gaseous SeOCl2, name: dichlorooxoselenium; binary-encounter-Bethe (BEB) theory on G0W0 levels//ωB97X-D3(BJ) (remark: not checked against measurements); total ionisation cross section σ_ion for 100 eV electrons: 11.4 Å²; total ionisation cross section σ_ion for 200 eV electrons: 8.99 Å²; total ionisation cross section σ_ion for 500 eV electrons: 5.24 Å²; total ionisation cross section σ_ion for 1000 eV electrons: 3.16 Å²
gaseous SnH3Br, name: bromotrihydridotin; binary-encounter-Bethe (BEB) theory on G0W0 levels//ωB97X-D3(BJ) (remark: not checked against measurements); total ionisation cross section σ_ion for 100 eV electrons: 8.84 Å²; total ionisation cross section σ_ion for 200 eV electrons: 6.43 Å²; total ionisation cross section σ_ion for 500 eV electrons: 3.53 Å²; total ionisation cross section σ_ion for 1000 eV electrons: 2.08 Å²
gaseous AlH3(AsH3), name: (arsine)trihydridoaluminium; binary-encounter-Bethe (BEB) theory on G0W0 levels//ωB97X-D3(BJ) (remark: not checked against measurements); total ionisation cross section σ_ion for 100 eV electrons: 9.01 Å²; total ionisation cross section σ_ion for 200 eV electrons: 6.51 Å²; total ionisation cross section σ_ion for 500 eV electrons: 3.55 Å²; total ionisation cross section σ_ion for 1000 eV electrons: 2.09 Å²
gaseous PtOF, name: fluorooxoplatinum; binary-encounter-Bethe (BEB) theory on G0W0 levels//ωB97X-D3(BJ) (remark: not checked against measurements; a ground state's spin is unsure); total ionisation cross section σ_ion for 100 eV electrons: 8.54 Å²; total ionisation cross section σ_ion for 200 eV electrons: 7.39 Å²; total ionisation cross section σ_ion for 500 eV electrons: 4.68 Å²; total ionisation cross section σ_ion for 1000 eV electrons: 2.93 Å²
gaseous GeF2Br2, name: dibromodifluorogermane; binary-encounter-Bethe (BEB) theory on G0W0 levels//ωB97X-D3(BJ) (remark: not checked against measurements); total ionisation cross section σ_ion for 100 eV electrons: 12.1 Å²; total ionisation cross section σ_ion for 200 eV electrons: 9.74 Å²; total ionisation cross section σ_ion for 500 eV electrons: 5.82 Å²; total ionisation cross section σ_ion for 1000 eV electrons: 3.55 Å²
gaseous YCl3(C2H4), name: trichloro(ethylene)yttrium; binary-encounter-Bethe (BEB) theory on G0W0 levels//ωB97X-D3(BJ) (remark: not checked against measurements); total ionisation cross section σ_ion for 100 eV electrons: 19.0 Å²; total ionisation cross section σ_ion for 200 eV electrons: 14.7 Å²; total ionisation cross section σ_ion for 500 eV electrons: 8.44 Å²; total ionisation cross section σ_ion for 1000 eV electrons: 5.07 Å²
gaseous CuF(NH2), name: amidofluorocopper; binary-encounter-Bethe (BEB) theory on G0W0 levels//ωB97X-D3(BJ) (remark: not checked against measurements); total ionisation cross section σ_ion for 100 eV electrons: 7.30 Å²; total ionisation cross section σ_ion for 200 eV electrons: 6.85 Å²; total ionisation cross section σ_ion for 500 eV electrons: 4.77 Å²; total ionisation cross section σ_ion for 1000 eV electrons: 3.13 Å²
gaseous SnCl3(OAc), name: (acetato)trichlorotin; binary-encounter-Bethe (BEB) theory on G0W0 levels//ωB97X-D3(BJ) (remark: not checked against measurements); total ionisation cross section σ_ion for 100 eV electrons: 19.9 Å²; total ionisation cross section σ_ion for 200 eV electrons: 15.9 Å²; total ionisation cross section σ_ion for 500 eV electrons: 9.31 Å²; total ionisation cross section σ_ion for 1000 eV electrons: 5.64 Å²
gaseous SnCl3(SMe), name: trichloro(methanethiolato)tin; binary-encounter-Bethe (BEB) theory on G0W0 levels//ωB97X-D3(BJ) (remark: not checked against measurements); total ionisation cross section σ_ion for 100 eV electrons: 19.2 Å²; total ionisation cross section σ_ion for 200 eV electrons: 14.6 Å²; total ionisation cross section σ_ion for 500 eV electrons: 8.25 Å²; total ionisation cross section σ_ion for 1000 eV electrons: 4.92 Å²
gaseous S2Cl2, name: disulfur dichloride; binary-encounter-Bethe (BEB) theory on G0W0 levels//ωB97X-D3(BJ) (remark: not checked against measurements); total ionisation cross section σ_ion for 100 eV electrons: 13.3 Å²; total ionisation cross section σ_ion for 200 eV electrons: 10.1 Å²; total ionisation cross section σ_ion for 500 eV electrons: 5.70 Å²; total ionisation cross section σ_ion for 1000 eV electrons: 3.39 Å²
gaseous FeOBr2, name: dibromooxoiron; binary-encounter-Bethe (BEB) theory on G0W0 levels//ωB97X-D3(BJ) (remark: not checked against measurements); total ionisation cross section σ_ion for 100 eV electrons: 12.3 Å²; total ionisation cross section σ_ion for 200 eV electrons: 10.0 Å²; total ionisation cross section σ_ion for 500 eV electrons: 6.10 Å²; total ionisation cross section σ_ion for 1000 eV electrons: 3.76 Å²
gaseous PF2Cl, name: chlorodifluorophosphine; binary-encounter-Bethe (BEB) theory on G0W0 levels//ωB97X-D3(BJ) (remark: not checked against measurements); total ionisation cross section σ_ion for 100 eV electrons: 8.11 Å²; total ionisation cross section σ_ion for 200 eV electrons: 6.82 Å²; total ionisation cross section σ_ion for 500 eV electrons: 4.21 Å²; total ionisation cross section σ_ion for 1000 eV electrons: 2.60 Å²
gaseous SiFBr3, name: tribromofluorosilane; binary-encounter-Bethe (BEB) theory on G0W0 levels//ωB97X-D3(BJ) (remark: not checked against measurements); total ionisation cross section σ_ion for 100 eV electrons: 14.7 Å²; total ionisation cross section σ_ion for 200 eV electrons: 11.4 Å²; total ionisation cross section σ_ion for 500 eV electrons: 6.53 Å²; total ionisation cross section σ_ion for 1000 eV electrons: 3.92 Å²
gaseous SiH3(iBu), name: isobutylsilane; binary-encounter-Bethe (BEB) theory on G0W0 levels//ωB97X-D3(BJ) (remark: not checked against measurements); total ionisation cross section σ_ion for 100 eV electrons: 15.6 Å²; total ionisation cross section σ_ion for 200 eV electrons: 12.0 Å²; total ionisation cross section σ_ion for 500 eV electrons: 6.88 Å²; total ionisation cross section σ_ion for 1000 eV electrons: 4.13 Å²
gaseous YCl3(NMe3), name: trichloro(trimethylamine)yttrium; binary-encounter-Bethe (BEB) theory on Hartree-Fock orbitals with an ωB97M-V threshold (remark: not checked against measurements); total ionisation cross section σ_ion for 100 eV electrons: 22.0 Å²; total ionisation cross section σ_ion for 200 eV electrons: 17.3 Å²; total ionisation cross section σ_ion for 500 eV electrons: 10.1 Å²; total ionisation cross section σ_ion for 1000 eV electrons: 6.11 Å²
gaseous Ge(GeH3)Cl3, name: trichloro(germyl)germane; binary-encounter-Bethe (BEB) theory on G0W0 levels//ωB97X-D3(BJ) (remark: not checked against measurements); total ionisation cross section σ_ion for 100 eV electrons: 16.9 Å²; total ionisation cross section σ_ion for 200 eV electrons: 12.7 Å²; total ionisation cross section σ_ion for 500 eV electrons: 7.13 Å²; total ionisation cross section σ_ion for 1000 eV electrons: 4.24 Å²